Simulation summary

PET-MAD-S 1.6 (machine-learned potential) gives cubic intermetallic BaHfIrAl (space group F-43m) a second-order elastic constant C11 of 146.2 GPa, a second-order elastic constant C12 of 85.95 GPa and a second-order elastic constant C44 of -30.12 GPa.